Calculated properties

When palladium monotelluride (Cmcm, No. 63) is calculated with PBEsol, the lattice parameter a is 4.151 Å, the lattice parameter b is 7.210 Å, the c is 5.617 Å, the density is 9.245 g cm⁻³, the average nearest-neighbour interatomic distance is 2.780 Å and the mean separation ⟨d⟩ between palladium and its 8 closest neighbors is 2.788 Å. In experiments on PdTe (kotulskite, nickeline type, P63/mmc), the density is 9.18 g/cm³. When ordered Cd0.625Hg0.125Zn0.25Se (P3m1, No. 156) is calculated with r²SCAN, the enthalpy of formation is -0.70 eV atom⁻¹. We ran r²SCAN on NbWGe2Si2 (Cmmm) and found that its computed band gap E_g is 0.00 eV. When ordered Na0.5Li0.5AlTe2 (I-4, No. 82) is calculated with PET-OMat-S (machine-learned potential), the cell volume per atom is 33.1 Å^3/atom. When LuZnGa5 (P4/mmm, No. 123) is calculated with BEEF-vdW, the enthalpy of formation is -0.20 eV atom⁻¹. We ran v2-sregTM on Li2YBiTe4 (P2/m) and found that its computed band gap E_g is 1.53 eV. When NOClF4 (I4cm, No. 108) (at 1.5 GPa) is calculated with rVV10, the lowest optical phonon frequency at Γ (imaginary shown as negative) is 59.34 cm-1. We ran r²SCAN on Sr2LaYAg2Se6 (Cm, No. 8) (on the lattice of Sr2YLuAg2Se6) (remark: without LO-TO splitting) and found that its highest phonon wavenumber at q = 0 (without LO–TO splitting) is 206 cm-1. When MoPtAl2 (P4/mmm, No. 123) (-3% biaxial strain in the (001) plane, other dimensions held) is calculated with HSE06, the computed band gap E_g is 0.00 eV. We ran HSE06 on TaFeIrAl (F-43m) and found that its net spin moment is 0.25 μ_B/atom. When NaBeP (P63/mmc, No. 194) is calculated with r²SCAN, the static dielectric constant κ is 10.2. When Hf3Si2 (P4/mbm) is calculated with r²SCAN, the lattice parameter a is 6.999 Å, the c is 3.661 Å, the density is 10.96 g cm⁻³, the average nearest-neighbour interatomic distance is 2.621 Å, the minimum first-shell coordination distance d_min of Si is 2.448 Å and the longest Si–neighbour distance in the first coordination sphere is 2.791 Å. As measured, it has a = 7, c = 3.671 Å (U3Si2 type) and a density of 10.92 g/cm³ (U3Si2 type).